DFT results

## Ce:MgZnO2 (Pmc2₁) at [Ce] = 6.6×10²⁰ cm⁻³, i.e. 3.12% of the Mg sites, non-SOC calculation, ordered alloy host at its undoped r2SCAN lattice constants, periodic neutral impurity array
LAK on r2SCAN geometries results
remark: not checked against measurements
band centre of the majority-spin Ce d states in the conduction band above the VBM: 6.17 eV
Ed,min − EV for the majority-spin Ce d level in the conduction band: 6.07 eV
top of the spin-majority Ce d-derived band in the CB, measured from the VBM: 6.27 eV
majority-channel occupation of the conduction-band Ce d level: 0.0 %
localization on Ce of the majority-spin Ce d level in the CB: 47 %